Simulation summary

C14 Nb₂Co₃Si, compare: elements; RPBE; GGA-RPBE energy gap 0.00 eV
tetragonal LaMgSn₂ in I-42m, compare: mixture; RPBE; GGA-RPBE energy gap 0.00 eV
V3CAs in Cmcm, compare: mixture; RPBE; GGA-RPBE energy gap 0.00 eV
cubic Y₄Ge₃ in I-43d, compare: mixture; RPBE; GGA-RPBE energy gap 0.00 eV
monoclinic La₂Pd₂Ge in C2/c, compare: mixture; RPBE; GGA-RPBE energy gap 0.00 eV
rhombohedral Ta₇Co₆ in R-3m, compare: mixture; RPBE; GGA-RPBE energy gap 0.00 eV
monoclinic CaZrGe₂O₇ in C2, compare: mixture; RPBE; GGA-RPBE energy gap 3.97 eV
hexagonal Hf₂GeN in P6₃/mmc, compare: mixture; RPBE; GGA-RPBE energy gap 0.00 eV